DFT results

When Bi substituting for Se in 1T-SnSe2 (P-3m1) (1 in 18) is calculated with r2SCAN+D3(BJ), the substitution energy E_sub is 1.85 eV.
When PbSnRh6 (Cmmm) is calculated with HSE12, the electronic DOS in a window of about ±0.4 eV centered on the Fermi energy is 0.648 states/eV per atom.
We ran r2SCAN+SOC on La6Sc3CoPt5 (C2/m) (far pair) and found that its electronic DOS in a window of about ±0.4 eV centered on the Fermi energy is 0.922 states/eV per atom.
We ran optB86b-vdW on CoTiSi4(11-20) surface (R-3m) (3.6 Å thick film) (remark: doubtful: it includes the strain energy of another functional's geometry) and found that its E_surf is 1.80 J/m2.
We ran SG4 on Mg5Zr4 (I4/mmm) and found that its E_f is 0.01 eV per atom.
We ran HSEsol on a free-standing 2D crystal of SnInTe (R-3m) (2-layer-thick film) and found that its calculated electronic band gap is 0.63 eV.
We ran mBEEF on a neutral palladium-on-gold antisite in AuPd2La5 (I4/mcm) (32-atom supercell, elemental reference states) (remark: doubtful: it includes the strain energy of another functional's geometry) and found that its E_form is 0.26 eV.
When Ca substituting for In in thortveitite-type In2Ge2O7 (C2/m) (1 in 6) is calculated with GGA-PBEsol, the substitution energy E_sub is -1.53 eV.
We ran MACE-MPA-0+D3(BJ) (machine-learned potential) on substitutional hafnium on the gallium site (site 1 of 2) in GaSe (P-6m2) (substituted fraction x = 1/16) and found that its substitution energy E_sub is 0.13 eV.
We ran r²SCAN on the (110) surface of Y8Zn2In (C2/m) (4.8 Å film) and found that its average nearest-neighbor distance is 2.954 Å, its distance between the top and bottom atomic planes of the slab is 4.065 Å and its shortest interatomic contact is 2.835 Å.
We ran r2SCAN+SOC on ZnPt2IrSc4 (R-3m) and found that its electronic DOS in a window of about ±0.4 eV centered on the Fermi energy is 0.490 states/eV per atom.
When Cd4SeSPo2 (I-4) is calculated with HISS+SOC, the CBM effective mass is 0.05 m₀.
When corundum-type V2O3 is calculated with PBEsol+SOC, the electronic DOS in a window of about ±0.2 eV centered on the Fermi energy is 0.670 states/eV per atom, the largest atomic spin magnetic moment is 1.142 μ_B and the largest single-atom μ_orb (magnitude) is 0.019 μ_B. Measurements on V2O3 (R-3c) find an ordered moment of 1.2 μB (for V).
When Zn2PdBa(001) surface (Cmcm) (7.6 Å thick film) is calculated with r2SCAN+SOC, the electronic DOS in a window of about ±0.2 eV centered on the Fermi energy is 0.427 states/eV per atom.
When K3Na3BiSb (Cm) is calculated with r²SCAN (remark: doubtful: it includes the strain energy of another functional's geometry), the excess enthalpy over a mechanical mixture of P3m1 K3Na3Bi2 and P3m1 K3Na3Sb2 is 0.709 meV/atom.
We ran r²SCAN on AuMoTi2(110) surface (Fm-3m) (8.9 Å thick film) and found that its WF is 4.53 eV.
We ran TM on substitutional bismuth on the tin site in SnVO2 (R-3m) (substituted fraction x = 1/7) and found that its electronic DOS in a window of about ±0.4 eV centered on the Fermi energy is 0.518 states/eV per atom, its spin polarization near EF is 76.11 %, its net spin magnetic moment per cell is 13.43 μ_B and its largest atomic spin magnetic moment is 1.791 μ_B.
We ran HSEsol on the (001) surface of CaPtSi (P213) (9.5 Å film) (remark: doubtful: it includes the strain energy of another functional's geometry) and found that its E_surf is 1.47 J/m2.
When SnZr4SiGe2 (Cm) is calculated with GGA-PBEsol, the electronic DOS in a window of about ±0.4 eV centered on the Fermi energy is 0.341 states/eV per atom and the excess enthalpy over a mechanical mixture of Pmc21 Zr2SiGe and Pmc21 Zr2SnGe is 8.020 meV/atom.
We ran GGA-PBEsol on SrPb3Ba2B2N6 (I4mm) (remark: doubtful: the gap is so narrow that the bands may be inverted) and found that its directionally averaged hole effective mass (harmonic mean) is 0.238 m₀.
When a neutral germanium-on-zinc antisite (site 3 of 3) in Zn5Ir6Ge (Cmmm) (36-atom supercell, elemental reference states) is calculated with r²SCAN, the E_form is -0.48 eV.
When the (100) surface of UCoP2 (P4/nmm) (7.3 Å film) is calculated with LDA, the total magnetic moment per atom is 0.29 μB per atom.
When a free-standing 2D crystal of GaHgTeI is calculated with HSE (remark: doubtful), the E_vac − E_VBM is 6.00 eV.
When SnGe3S6SeTe (R3m) is calculated with r²SCAN, the E_f is -0.22 eV per atom.